First-principles data

## LiLaIn6 in P4/mmm
PBEsol results
lattice constant a: 4.627 Å
lattice constant c: 9.031 Å
density: 7.169 g/cm³
mean distance to the nearest neighbour: 3.154 Å
mean distance from In to its 12 nearest neighbours: 3.247 Å

## Ca3VCAs2 in P-6m2
PBEsol results
lattice constant a: 3.685 Å
lattice constant c: 12.87 Å

## Si6Ge5Sn in P3m1, Ga-for-Si substitution (Ga_Si) (site 4 of 6), 16.7% Ga substitution
PBE results
lattice constant a: 4.017 Å
lattice constant c: 20.09 Å
mean distance from the doped site to its 4 nearest neighbours: 2.480 Å
change in volume per atom: 1.726 %

## Al5GaAs6 in P31m, (10-10) slab, 12.1-Å-thick slab
HSE06@PBE results
electron affinity: 3.74 eV

## CoNiAl2 in P4/mmm, (110) surface, 8.0 Å film
PBEsol results
work function: 4.87 eV

## CdHgS2 in Pca21, (100) surface, 7.2 Å film
PET-OMat-S+D3(BJ) (machine-learned potential) results
surface energy: 0.39 J/m²

## In5P3Sb2 in I-4m2, (100) surface, 6.5 Å film
r2SCAN results
electron affinity: 4.55 eV

## TaS2, two-dimensional (2D) nanosheet
PBE results
work function: 5.92 eV

## SrHfSb2Te2 in P4mm, neutral Hf-on-Sb antisite, 24-atom cell
r2SCAN results
mean outward shift of the defect site's first shell of neighbours: 0.045 Å
largest shift of a host atom: 0.555 Å

## Rb2SbBr6 in Fm-3m, (111) surface, 6.1 Å film
PBEsol results
work function: 5.40 eV

## NbVO5 in Cm, (010) slab, 9.2-Å-thick slab
PBE results
calculated smallest direct gap: 1.831 eV

## InBi in P4/nmm, (001) surface, 15.0 Å film
MACE-MPA-0 (machine-learned potential) results
surface energy: 0.13 J/m²